Calculated properties

Compound  Space group  Case  Functional  Remark  Result
carborundum  P63mc  Si-site V at the C core of the vacancy-type Frank partial dislocation, 4H polytype, b = 1/4[0001], ξ along ⟨11-20⟩, faulted (0001) plane, lowest-energy core among those searched, 12.3 Å line length per defect  r²SCAN  this method missed its lab check in Si  defect–dislocation binding energy for q = 0, positive for attraction 1.79 eV; defect–dislocation binding energy for q = +1, positive for attraction 1.52 eV; defect–dislocation binding energy for q = -1, positive for attraction 2.12 eV
elemental silicon  Fd-3m  Rh_Si at the perfect screw dislocation, Burgers vector 1/2⟨110⟩, line along ⟨110⟩, core structure: glide set, reconstructed with a double period, one defect per 15.4 Å of line  r²SCAN  this method missed its lab check  binding energy to the dislocation (positive = attractive) at a Fermi level 0.21 eV above the VBM 0.67 eV; binding energy to the dislocation (positive = attractive) at a Fermi level 0.57 eV above the VBM 1.25 eV
boron monoarsenide  F-43m  N_As substitutional defect at a 90° Shockley partial with B core, Burgers vector 1/6⟨112⟩, line along ⟨110⟩, glide plane (111), core structure: glide set, with the double-period reconstruction, one defect per 13.5 Å of line  HSE06 on r2SCAN geometries  the same calculation in r2SCAN missed its lab check in Si  binding energy to the dislocation (positive = attractive) at a Fermi level 0.13 eV above the VBM 0.99 eV; binding energy to the dislocation (positive = attractive) at a Fermi level 0.98 eV above the VBM 0.95 eV
GaAs  F-43m  S on As's site at the Ga core of the Frank partial of vacancy type, Burgers vector 1/3⟨111⟩, line along ⟨110⟩, fault plane (111), lowest core structure found, one defect per 16.0 Å of line  dielectric-dependent r2SCAN hybrid on r2SCAN geometries  the same calculation in r2SCAN missed its lab check in Si; includes the potential of a charged line, which depends on the cell  defect–dislocation binding energy for q = +1, positive for attraction 0.46 eV
germanium  Fd-3m  Cr_Ge at the 30° Shockley partial, Burgers vector 1/6⟨112⟩, line along ⟨110⟩, glide plane (111), core structure: glide set, with its core atoms paired along the line, one defect per 16.1 Å of line  r²SCAN  this method missed its lab check in Si  binding energy to the dislocation (positive = attractive) at a Fermi level 0.09 eV above the VBM 0.56 eV; binding energy to the dislocation (positive = attractive) at a Fermi level 0.23 eV above the VBM 0.70 eV
gallium monophosphide  F-43m  Ni on Ga's site at the P core of the perfect 60° dislocation, Burgers vector 1/2⟨110⟩, line along ⟨110⟩, glide plane (111), core structure: glide set, with a 5/7 ring and a single period, one defect per 15.4 Å of line  r²SCAN  this method missed its lab check in Si  defect–dislocation binding energy for q = 0, positive for attraction 0.99 eV